DFT results

Within GGA-PBEsol, one adsorbed F atom on an Rh(110) substrate (remark: not checked against measurements) is found to have an atomic adsorption energy with respect to the isolated atom (negative means binding) of -4.234 eV.
The band of the N-C stretch of CH3 bonded to N (mixed with the N-C stretch of CH2 bonded to C and N; rock of CH3 bonded to C; the highest in wavenumber of 3 such; one mode per cell) at the reacting site after the step Hf(NEtMe)4 → Hf(NEtMe)3* + NEtMe* on bare p(2x2) Ge(100) slab with buckled Ge–Ge dimers (1.3 nm² cell) was studied in r2SCAN+rVV10 (remark: not checked against measurements; the product may have lower forms), where its surface-normal component of the infrared intensity per cell equals 0.1 km/mol.
the entrance-channel complex of the gas-phase ScCl3 + CH3CH2OH → Sc(CH3CH2O)Cl2 + HCl protolysis (singlet) was studied in PBE0-D3(BJ)//ωB97X-D3(BJ) (remark: not checked against measurements), where its ΔH(298 K) relative to separated reactants equals -141.8 kJ mol⁻¹.
Within optB88-vdW on rev-vdW-DF2 geometries, an ordered monolayer of the thiol C18H38S (R-SH → RS* + ½ H2, R = octadecyl) on (0001) face of bare cobalt (5.44 molecules per nm², 2 per cell) (remark: not checked against measurements) is found to have a reaction energy per molecule relative to the uncoated surface and gas-phase molecules (negative = favorable) of -3.73 eV.
the reactant complex of the gas-phase ligand exchange Zr(N(CH3)2)4 + Al(CH3)3 → Zr(N(CH3)2)3(CH3) + Al(N(CH3)2)(CH3)2 (singlet) was studied in ωB97X-D3(BJ), where its scissile Zr–N bond distance equals 2.30 Å, its MBO of the Zr–N bond that breaks in the reaction equals 0.46, its scissile Al–C bond distance equals 2.01 Å, its MBO of the Al–C bond that breaks in the reaction equals 0.96, its Zr-C bond distance (bond that forms during the reaction) equals 2.87 Å and its Zr-C MBO (bond formed on reaction) equals 0.20.
Within r²SCAN, the platinum interstitial in cubic O3Sc2 (remark: the spin is unsure; a lower state may be missing) is found to have an unpaired electron count at charge +4 of 0.0, an unpaired electron count at charge +3 of 1, an unpaired electron count at charge +2 of 0.0, an unpaired electron count at charge 0 of 0.0 and a local magnetic moment on the Pt atom in charge state +3, within its PAW sphere of 0.51 μ_B.
Within DD-r2SCAN, a fluorine-for-oxygen substitution in zircon-type HfO4Si (net spin 0 μB at charge +1 and 1 μB at charge 0) (remark: one charge is never the lowest (negative U); such values missed their lab check) is found to have a Franck–Condon shift dFC in charge state +1, from the geometry of charge state 0 of 3.45 eV and a Franck–Condon shift dFC in charge state 0, from the geometry of charge state +1 of 1.22 eV.
Within DD-r2SCAN, a carbon-for-oxygen substitution neighboring a tin-for-silicon substitution in alpha-quartz O2Si (in its lowest form at each charge) (remark: the spin is unsure; not checked against measurements) is found to have a lowest eigenvalue of the elastic dipole tensor in charge state 0 (positive for lattice expansion) of 0.8 eV, an intermediate principal elastic dipole component, charge 0 (sign convention: positive = expansive) of 4.6 eV and a P1 in the 0 charge state (elastic dipole principal values ordered P1 ≥ P2 ≥ P3, positive for dilatation of the crystal) of 10.5 eV.